| Compound | Symmetry | Case | lab value | Functional | Remark | Result |
|---|---|---|---|---|---|---|
| Zr3Ge3N8 | R3 | neutral N vacancy (next to 1 Ge), 28-atom cell | - | DFT (PBE) | doubtful: the moment doesn't fit the electron count, so bands are partly filled on this k-mesh | total spin moment per cell 0.861 μ_B; highest spin magnetic moment among all atomic sites 0.394 μ_B |
| TiMoN2 | P-6m2 | under +0.8% of biaxial strain in the (0001) plane | - | revPBE | - | mean density of states in a window of roughly ±0.4 eV centred on EF 0.350 states/eV per atom |
| Be4CdS3Se2 | R3m, no. 160 | - | - | hybrid DFT (HSE06) | - | computed min. direct gap 3.159 eV |
| Zn4CdMgO6 | P3m1, no. 156 | V_O^× center (site 3 of 6), 36-site supercell, all Δμ = 0 relative to the elemental phases | - | DFT (r2SCAN) | - | ΔEf 4.3 eV |
| (010) ZnCd3Se4 surface | Cm, no. 8 | 8.4 Å thick film | - | rSCAN | - | electron affinity 4.1 eV |
| AuNaSe | P63/mmc, no. 194 | - | - | DFT (PBEsol) | - | atomic volume 23 Å³ per atom |
| Pt2HfSe2S3Te | Cm, no. 8 | - | - | r2SCAN+rVV10 | doubtful: it includes the strain energy of another functional's geometry | E_form -0.8 eV per atom |
| LaNiBN | P4/nmm | (001) surface, 14.7 Å film | - | DFT (PBEsol) | - | work function Φ 2.2 eV |
| L12 Cu3Au | - | - | band gap = 0 eV (a metal, no gap) | PBE+D3(BJ) | - | computed band-gap energy 0.0 eV |
| HfZrO4 | I41/a | (110) surface, 5.4 Å film | - | RPBE | - | electron affinity 2.1 eV |
| Cd2ZnTe3 | Imm2 | - | - | DFT (r2SCAN) | - | lattice parameter a 4.516 Å; b-axis length 13.59 Å; unit-cell parameter c 6.430 Å; ρ 5.665 g/cm³; average nearest-neighbour interatomic distance 2.714 Å; minimum nearest-neighbour distance 2.647 Å |
| (110) half-Heusler lithium zinc nitride surface | - | 5.2 Å thick film | - | DFT (PBEsol) | - | electron affinity 3.3 eV |
| PtPdGeSi | Pmc21 | (010) surface, 6.1 Å film | - | DFT (PBEsol) | - | mean density of states in a window of roughly ±0.2 eV centred on EF 0.441 states/eV per atom |
| SnGeSe4 | P-3m1 | neutral Sn-on-Se antisite (next to 3 Sn), 24-atom cell | - | DFT-LDA | - | mean density of states in a window of roughly ±0.4 eV centred on EF 0.373 states/eV per atom |
| SnGe3 | P3m1, no. 156 | V_Sn^× center (next to 1 Ge and 3 Sn), tin-rich, 36 atoms/cell | - | DFT (PBEsol) | - | ΔEf 0.1 eV |
| ZrHf3Se8 | C2/m, no. 12 | Zr_i^× center, 24-site supercell, all Δμ = 0 relative to the elemental phases | - | PBE+D3(BJ) | - | ΔEf -1.6 eV |